First-principles data

We ran DFT (PBE) on Cl1 Cu1 La1 N1 [R3m] (remark: doubtful) and found that its hole mass (harmonic mean over directions) is 2.193 m_e.
We ran MS2 on Li2 Nb1 O6 Ta1 [I4mm] (under biaxial strain of -0.75% in the (001) plane) and found that its calculated band gap is 2.21 eV.
We ran GFN1-xTB (tight binding) on W3MoSe7Te [Cm] (+2.25% shear strain between [001] and [010]) and found that its hole mass (harmonic mean over directions) is 1.005 m_e, its energy relative to the unstrained cell is 2.243 meV/atom and its shear stress is 1.677 GPa.
We ran r2SCAN+rVV10 on Mo2SSe3 [P-3m1] (P-3m1 order with 20% unlike pairs) and found that its formation energy is -0.83 eV/atom.